## Zn<sub>9</sub>LaSr<sub>2</sub> (No. 166)
r2SCAN meta-GGA results
ρλ product along the least favorable axis: 19.0 ×10⁻¹⁶ Ω m²

## Hg2PdNpO6 (C2/m)
r2SCAN+U results
average Bader charge of Hg: 1.08 e
average Bader charge of Pd: 0.99 e
average Bader charge of Np: 2.82 e
average Bader charge of O: -0.99 e

## NbEuO<sub>4</sub> (No. 15)
r2SCAN meta-GGA results
cell volume per atom: 13 Å³/atom

## AlMnSi (No. 62)
r2SCAN meta-GGA results
elastic tensor component C<sub>11</sub>: 326 GPa
elastic tensor component C<sub>12</sub>: 111 GPa
elastic tensor component C<sub>13</sub>: 123 GPa
elastic tensor component C<sub>22</sub>: 328 GPa
elastic tensor component C<sub>23</sub>: 126 GPa
elastic tensor component C<sub>33</sub>: 347 GPa

## Ba2Zn4SnGe3 (P-4m2)
r2SCAN meta-GGA results
ε′(633 nm): 9.0
imaginary dielectric function ε<sub>2</sub>(633 nm): 20

## C12H17IO3 (P21)
r2SCAN+rVV10 results
m*<sub>DOS</sub> (electrons): 4.0 m0
conduction band effective density of states N<sub>c</sub> at room temperature: 2e+20 per cm³
energy separation between the two lowest conduction bands: 0.15 eV
m<sub>h</sub>*: 3.1 m0
valence-band density-of-states effective mass: 2.8 m0
N<sub>v</sub> at room temperature: 1.2e+20 per cm³

## AgPSe<sub>4</sub> (No. 15)
r2SCAN+rVV10 results
m<sub>e</sub>*: 1.20 m0

## Pd2Si (P4/nmm)
r2SCAN meta-GGA results
interband ε<sub>2</sub> at 3 eV: 12
interband ε<sub>2</sub> at 5 eV: 7.2

## La2Pt4AgSi3 (P-4m2)
r2SCAN meta-GGA results
volume-normalised absorption cross-section of a small spherical particle in water over 400–700 nm: 19 μm²/μm³
volume-normalised absorption cross-section of a small spherical particle in water over 700–1350 nm: 7.4 μm²/μm³

## NaLi3Pb2O6 (C2/m)
r2SCAN meta-GGA results
cell volume per atom: 11 Å³/atom

## AlZnAg<sub>4</sub> (No. 65)
r2SCAN meta-GGA results
Ag 4d PDOS at E<sub>F</sub> (states/eV/Ag atom): 0.044
Zn 3d PDOS at E<sub>F</sub> (states/eV/Zn atom): 0.005
Al 3p PDOS at E<sub>F</sub> (states/eV/Al atom): 0.45

## Zn<sub>3</sub>Au<sub>2</sub>NiHf<sub>3</sub> (No. 189)
r2SCAN meta-GGA results
bare Drude plasma energy: 3.41 eV
lowest unscreened intraband plasma energy over electric-field directions: 1.86 eV
lowest-energy plasmon: 14.73 eV
solar energy absorption of an opaque layer: 43 %
daylight transmittance of a 10 nm film: 20 %
bandwidth of hyperbolic dispersion: 0.00 eV

## CuC<sub>5</sub>O<sub>2</sub>N<sub>2</sub>H<sub>3</sub>Br (No. 26)
r2SCAN+rVV10 results
charge-current spin polarization P<sub>j</sub>: -100 %

## NaLiAg2Cl6 (C2/c)
r2SCAN+rVV10 results
Ag 4d PDOS per atom integrated over occupied states: 9.5
DOS-weighted average of E − E<sub>F</sub> over occupied Ag 4d states: -3.26 eV
Cl 3p PDOS per atom integrated over occupied states: 5.5
DOS-weighted average of E − E<sub>F</sub> over occupied Cl 3p states: -2.07 eV

## CsH<sub>2</sub>F<sub>3</sub> (No. 19)
r2SCAN shifted to the HSE06 gap results
lowest photon energy with direct absorption coefficient α<sub>dir</sub> ≥ 1 μm⁻¹: 9.66 eV
computed absorption threshold measured from the band-gap energy: 0.40 eV
lowest photon energy with direct absorption coefficient α<sub>dir</sub> ≥ 10 μm⁻¹: 10.36 eV
α<sub>direct</sub> at λ = 589 nm: 0.00 per μm
limiting efficiency of a 0.5-micrometre-thick solar cell based on the direct absorption spectrum: 0.0 %

## OsSi<sub>2</sub> (No. 64)
r2SCAN meta-GGA results
m*<sub>DOS</sub> (electrons): 0.61 m0
conduction band effective density of states N<sub>c</sub> at room temperature: 1.2e+19 per cm³
energy separation between the two lowest conduction bands: 0.19 eV
m<sub>h</sub>*: 0.54 m0
valence-band density-of-states effective mass: 0.86 m0
N<sub>v</sub> at room temperature: 2e+19 per cm³